## Ba1 Cu1 F1 Se1(100) slab (space group P4/nmm), 4.2 Å thin film
DFT (LDA) results
remark: doubtful: it includes the strain energy of another functional's geometry
E_surf: 0.7 J/m^2

## Cu4 Pd5 W1(110) slab (space group P4/mmm), 7.9 Å thin film
DFT-HSE06 results
remark: doubtful: it includes the strain energy of another functional's geometry
E_surf: 1.7 J/m^2

## Au2 Ca1 Mg4(001) slab (space group P42/mnm), 4.4 Å thin film
PET-MAD-S 1.6 (machine-learned potential) results
E_surf: 0.9 J/m^2

## Hf2CN (space group P4/nmm), (110) surface, 4.6 Å film
r2SCAN+SOC results
remark: doubtful: it includes the strain energy of another functional's geometry
E_surf: 1.9 J/m^2

## Ag1 Cu1 Mg4(100) slab (space group I422), 9.7 Å thin film
DFT-PBEsol results
E_surf: 1.1 J/m^2

## Cu1 K1 Te1(11-20) slab (space group P-6m2), 11.0 Å thin film
HISS results
remark: doubtful: it includes the strain energy of another functional's geometry
E_surf: 0.4 J/m^2

## Mo8 V3(100) slab (space group C2/m), 14.1 Å thin film
BEEF-vdW results
remark: doubtful: it includes the strain energy of another functional's geometry
E_surf: 3.1 J/m^2

## Ti4WCo3 (space group P4/mmm), (110) surface, 4.3 Å film
BEEF-vdW results
remark: doubtful: it includes the strain energy of another functional's geometry
E_surf: 2.1 J/m^2

## O3 V1 Zn1(100) slab (space group Pnma), 5.1 Å thin film
MACE-MPA-0 (machine-learned potential) results
E_surf: 0.7 J/m^2

## Co2 Ge4 Hf3(010) slab (space group C2/m), 7.9 Å thin film
DFT-PBEsol results
E_surf: 1.8 J/m^2

## Ag1 Al1 Se2(10-10) slab (space group R-3m), 4.3 Å thin film
DFT-PBEsol results
E_surf: 0.7 J/m^2

## Bi2 Ga1 Hf6(10-10) slab (space group P-62m), 6.6 Å thin film
DFT-HSE06 results
remark: doubtful: it includes the strain energy of another functional's geometry
E_surf: 1.5 J/m^2

## F6 Li1 P1(110) slab (space group Fm-3m), 12.9 Å thin film
DFT-HSE06 results
E_surf: 0.2 J/m^2

## PdNi4 (space group I4/m), (110) surface, 12.0 Å film
EAM (force field) results
E_surf: 2.0 J/m^2

## Rh2 Sn1 Y1(100) slab (space group I4/mmm), 8.9 Å thin film
DFT-HSE06 results
remark: doubtful: it includes the strain energy of another functional's geometry
E_surf: 1.2 J/m^2

## Bi2 O6 U1(11-20) slab (space group P-3m1), 5.8 Å thin film
CHGNet 0.3.0 (machine-learned potential) results
E_surf: 0.3 J/m^2

## In1 Sb1 Se2(10-10) slab (space group R-3m), 12.0 Å thin film
DFT (LDA) results
remark: doubtful: it includes the strain energy of another functional's geometry
E_surf: 0.5 J/m^2

## Ca1 Ga2 La2 Ni4(110) slab (space group C2/m), 7.6 Å thin film
PET-OMat-S (machine-learned potential) results
E_surf: 1.1 J/m^2

## Au1 Ca2 Pt1(010) slab (space group Amm2), 3.9 Å thin film
DFT-PBEsol results
E_surf: 0.9 J/m^2

## SrH4N2 (space group I41/amd), (001) surface, 13.6 Å film
DFT-PBEsol results
E_surf: 0.4 J/m^2

## InGa3N4 (space group I-42m), (100) surface, 9.3 Å film
DFT-HSE06 results
E_surf: 2.3 J/m^2

## Y5PtAu4 (space group P4/mmm), (101) surface, 10.4 Å film
DFT-PBEsol results
E_surf: 1.4 J/m^2

## Al3 Ru2(110) slab (space group I4/mmm), 6.5 Å thin film
optB88-vdW results
remark: doubtful: it includes the strain energy of another functional's geometry
E_surf: 2.1 J/m^2

## Ir1 Ti3(010) slab (space group Immm), 6.6 Å thin film
DFT (LDA) results
remark: doubtful: it includes the strain energy of another functional's geometry
E_surf: 2.6 J/m^2